When orthorhombic Co2MnCrZr2 (space group Cmcm) is calculated with PET-OMat-S (machine-learned potential) (remark: without LO-TO splitting), the highest zone-center phonon frequency is 291 cm-1.

When trigonal Cu2CdSrAs2 (space group P-3m1) is calculated with rMS-RPBEl, the formation energy is -0.39 eV/atom.